Simulation summary

Q: What does GGA-PBEsol give for GaV2S4 in I41/amd, No. 141 (ε_[110] = -2%, uniaxial)?
A: The atomic volume is 17.4 Å³ per atom.

Q: What does GGA-PBEsol give for Mn3Co3Ni2 in Immm (+1% biaxial strain in the (100) plane)?
A: The atomic volume is 10.9 Å³ per atom.